Simulation summary

With DFT-HSE06, we obtain for the (Sn_Hf–W_Hf) defect complex in m-HfO₂ (charge +1, spin 1/2, about C1 symmetry, nucleus: W with 7 O at 1.93 to 2.21 Å, part of the defect and with the most spin) (remark: transition-metal guests' couplings missed their lab check; much of the isotropic part may be the PAW potential's error; the PAW potential made test molecules' isotropic parts too large; the orbital term is left out, and may be large; the isotropic part lacks core polarization; in a test radical the isotropic part was over 25% off the all-electron value) an isotropic ¹⁸³W hyperfine coupling a of -178 MHz. With PBE0-D3(BJ)/SMD//B3LYP-D4, we obtain for the aqueous cleavage of the Si-O bond of Si(OH)3-OH by acetic acid (3 additional explicit water molecules, 1 M etchant, associative mechanism) (remark: this method missed its lab check) a Gibbs energy of the intermediate relative to the separated reactants (adduct, 25 °C) of 50.6 kJ/mol. Calculations on an isolated 0.67 nm thick (100) slab of NbP in I4₁md, No. 109 (4 layers of atoms, upper face decorated with ordered nitrogen adatoms at an areal density of 2.6 nm⁻²) with RPBE on rescaled r2SCAN geometries (remark: this method missed its lab check on elements' work functions) yield a work function (mean of the top and bottom faces) of 4.69 eV. With DFT-PBEsol, we obtain for the band of the antisymmetric deformation of CH3 bonded to N (mixed with the umbrella of CH3 bonded to N; 4 modes per cell) at the reacting site after the step SiMe3(NMe2) → SiMe3* + NMe2* on bare hexagonal La2O3(0001) (1.2 nm² cell) (remark: not checked against measurements; the product may have lower forms) an infrared intensity (per cell, field normal to the surface) of 2.9 km/mol. Calculations on an isolated slab with 6 metal-atom layers built from bulk P21/c Hf₀.₅Zr₀.₅O₂ in the (1̄11) orientation (Hf and Zr in alternate planes, bare, doped with 1 N for O and 1 F for O per 44 Å² cell, dopants in the middle layers) with r2SCAN on r2SCAN+rVV10 geometries (remark: not checked against measurements) yield a solution energy (taking up HF and NH3 and giving off H2O) of 1.689 eV per N and a magnitude of the change on doping in the vacuum-level step of 0.15 eV. With r2SCAN on r2SCAN+rVV10 geometries, we obtain for an N atom (bonded to 2 C and Ti; one of 2 alike) of intact adsorbed Ti(NMe2)4 on clean GaAs(110) (surface coverage 0.74 nm⁻²) a Bader charge of N (ground state) of -1.19 e, a Bader charge of N (with the core hole, counting its charge) of -1.17 e, an adsorbate's gain of Bader electrons with the core hole (which overstates the charge transfer) of 0.33 and a range of the initial-state N 1s shifts over the like atoms (highest less lowest) of 0.11 eV. Calculations on the reaction BCl* → B* + Cl* (decomposition of an adsorbed fragment; the group's Cl moves to a surface Ge atom that is two bonds from its site) bridging the two atoms of one dimer (Ge and Ge) on Ge-terminated Si(001)-2×1, otherwise clean (in-plane supercell area of 2.36 nm²) with r2SCAN+rVV10 (remark: a state with two lone dangling bonds may have a lower, spin-polarized form; its k-points omit Γ, so the gap may be too wide; the reference surface isn't in its lowest form) yield a calculated gap of the thin slab with its surface states (with the products adsorbed) of 0.89 eV. With PBEsol + non-self-consistent spin-orbit coupling on rescaled r2SCAN geometries, we obtain for Pt₂Si in I4/mmm, No. 139 (remark: not checked against measurements) a bulk ballistic conductance per area at 300 K (along [100]) of 0.480 ×10¹⁵ S/m².